HSE06+D3 run on Ge3As2Sb (C2/m) finished: crystallographic density D_x = 5.340 g/cm3, ⟨d_NN⟩ = 2.480 Å, cell parameter a = 16.32 Å, lattice parameter b = 3.887 Å, lattice parameter c = 9.850 Å, lattice parameter β (conventional cell) = 102.9 °
RPA@r²SCAN run on cubic O4 Pb3 Sr1 (Pm-3m, cubic) (remark: doubtful: the cell and its end members may not have kept one structure) finished: SrO–PbO mixing energy (Fm-3m endmembers as reference) = -29.85 meV per atom
optB88-vdW run on monoclinic Ge5 S1 Se5 Sn1 (Pm, monoclinic), Te-on-Se substitution (site 5 of 5), 1-in-10 replacement (remark: doubtful: it includes the strain energy of another functional's geometry) finished: substitution energy = 0.39 eV
LDA run on orthorhombic ordered CdS₀.₂₅Se₀.₂₅Te₀.₅ (Pmm2, orthorhombic), neutral Se on the Te site, 32-atom cell, μ_i = μ_i(pure element) (remark: doubtful: it includes the strain energy of another functional's geometry) finished: E_f = -0.29 eV
r²SCAN run on orthorhombic Ag1 Ge1 Rh1 S4 (Imma, orthorhombic), neutral vacant Ge site, 28-site supercell finished: average outward breathing displacement of the defect's nearest neighbours = 0.050 Å, largest displacement of a host atom = 0.205 Å
PET-OMat-S (machine-learned potential) run on tetragonal Au1 Cu3 Pd1 Pt1 (I4/mmm, tetragonal) finished: aggregate shear-wave velocity V_S = 1.812 km s⁻¹, θ_D from the mean sound velocity = 252.1 K
optB86b-vdW run on trigonal Na2 O3 S1 (P-3, trigonal), neutral vacant O site, 36-atom cell, μ_i = μ_i(pure element) (remark: doubtful: it includes the strain energy of another functional's geometry) finished: E_f = 4.05 eV
PBEsol run on trigonal As1 In4 N3(11-20) surface (P3m1, trigonal), t_film = 7.3 Å finished: EA = 4.66 eV
PBEsol run on monoclinic As1 H2 Mn1 O5 (C2/c, monoclinic), neutral vacant As site, 36-site supercell (remark: not the ground state) finished: total spin moment per cell = 11 μB, highest spin magnetic moment among all atomic sites = 2.169 μB
Stillinger-Weber (force field) run on orthorhombic ordered CdS₀.₆Se₀.₄ (Imm2, orthorhombic) finished: volume per atom = 25.9 Å³/atom
r²SCAN run on monoclinic Ca2 Cu4 Ge4 Y1 (C2/m, monoclinic) finished: cell parameter a = 7.904 Å, lattice parameter b = 13.84 Å, lattice parameter c = 4.234 Å
PBEsol run on monoclinic Bi2 Cu1 Ti4 (C2/c, monoclinic), neutral Ti on the Bi site, 28-site supercell finished: density of states N(E) averaged over approximately E_F ± 0.4 eV = 1.271 states/eV per atom
rVV10 run on monoclinic ordered Sn₀.₅Ge₀.₅S₀.₇₅Se₁.₂₅ (Pm, monoclinic) finished: bulk modulus B = 35 GPa
LDA run on tetragonal Al1 Ba1 Cu1 Si2(100) surface (I-4m2, tetragonal), t_film = 6.5 Å (remark: doubtful: it includes the strain energy of another functional's geometry) finished: surface formation energy = 0.99 J/m2
MACE-MPA-0 (machine-learned potential) run on orthorhombic Au2 Cu3(001) surface (Immm, orthorhombic), t_film = 14.6 Å finished: surface formation energy = 0.76 J/m2; vs measured: Cu0.6Au0.4 (alloy): mean surface energy 0.93 J/m² (1123 K)
r²SCAN run on Ag3Cu7 (Pmmm), (110) surface, 6.1 Å film (remark: doubtful: the cells may differ in a second way, such as a distortion that only some of them made, so their differences needn't come from the stated change) finished: slab thickness between the outermost nuclei = 4.114 Å
PBEsol run on hexagonal Ge1 Mn1 Pt1(11-20) surface (P-6m2, hexagonal), t_film = 4.2 Å finished: calculated bandgap = 0.00 eV
LDA run on orthorhombic C3 Ge1 Si4 (Pmc2₁, orthorhombic), neutral Ge on the Si site (next to 2 C), 32-atom cell, μ_i = μ_i(pure element) (remark: doubtful: it includes the strain energy of another functional's geometry) finished: E_f = 0.52 eV
DSH run on triclinic Bi1 Cl6 Cu2 K1 (P-1, triclinic), neutral vacant Cu site, 30-site supercell finished: calculated energy gap between occupied and unoccupied states = 4.114 eV, total spin moment per cell = 1 μB, highest spin magnetic moment among all atomic sites = 0.902 μB
HISS run on orthorhombic Mo1 Nb1 Se3 Te1 (Pmn2₁, orthorhombic) finished: density of states N(E) averaged over approximately E_F ± 0.4 eV = 0.448 states/eV per atom
HSE06 run on 2H-CuAlO2 (P63/mmc), Ru substituting for Al, 25% Ru (remark: doubtful: a hybrid seldom loses a moment, so this one has probably kept a false state from its start) finished: calculated widest gap in the density of states around E_F = 1.742 eV, calculated energy gap between occupied and unoccupied states = 0.000 eV, total spin moment per cell = 0.000 μB, highest spin magnetic moment among all atomic sites = 0.000 μB
PBEsol run on tetragonal Ca1 Ir2 Ti2 (I4/mmm, tetragonal) finished: lowest zone-center optical phonon frequency (negative if imaginary) = 109.8 cm^-1
PBEsol run on tetragonal Cu4 Ni4 Pt1 (I4/mmm, tetragonal) finished: E_form = -0.01 eV/atom
PBEsol run on trigonal B1 Pt2 Sr1 (P3₂12, trigonal), C-on-B substitution, 1-in-9 replacement finished: substitution energy = 1.46 eV